First-principles data

r2SCAN meta-GGA predicts that cubic La12Ni6Au (space group Im-3) has an elastic constant C11 of 62.2 GPa, an elastic constant C12 of 31.9 GPa and an elastic constant C44 of 10.7 GPa.
r2SCAN meta-GGA predicts that W3Co3N (space group Fd-3m) has an unscreened plasma frequency of 1.77 eV, an rms band velocity at the Fermi level of 1.57 ×10⁵ m/s, an electrical resistivity times electron MFP of 26.6 ×10⁻¹⁶ Ω m² and a transport spin polarisation of -3 %.
r2SCAN meta-GGA gives rhombohedral Rb6IF12 (space group R-3) a Vzz at the Rb nucleus of -6.25 ×10²¹ V/m², an asymmetry parameter of the electric field gradient at Rb of 0.59, an unsigned quadrupole coupling constant (QCC) of Rb of 20.2 MHz, a Rb NQR frequency ν_NQR (highest line) of 10.7 MHz, a Vzz at the I nucleus of -0.065 ×10²¹ V/m² and an asymmetry parameter of the electric field gradient at I of 0.00.
r2SCAN+U predicts that orthorhombic CrRuO4 (space group Cmmm) has a ⟨q_Bader⟩(Cr) of 2.00 e, a ⟨q_Bader⟩(Ru) of 2.05 e and a ⟨q_Bader⟩(O) of -1.01 e.